missing O atom near the interface of a GeO2 film on Ge(001), 0.6 Å into the amorphous GeO2 from interface 1, total charge 0, reaction: among the atoms of Ge-Ge + HCl, a step that breaks Ge-Ge and O-H and forms Ge-Cl, Ge-O, Ge-H and Ge-O
functional: r²SCAN+rVV10
remark: one path at one site in one model; a more direct path may be much lower; may include a change elsewhere in the stack; not checked against measurements
energy of the transition state relative to the neutral site alone and HCl in the gas: 0.84 eV